Computed values

Compound	Symmetry	System	Functional	Net spin on the atom (in its Voronoi cell) [electrons]
4H-SiC	P63mc, No. 186	magnesium–fluorine defect pair (Mg(Si)–F(i)), 4H polytype, charge +1, spin 1, on the quasi-cubic site of Si, about Cs symmetry, nucleus: Si with 4 C at 1.85 to 1.89 Å, 1.85 Å from the atom with the most spin, mean of 2 alike, the higher in isotropic coupling's size of 2 such	DD-PBE0 on HSE06 geometries	0.002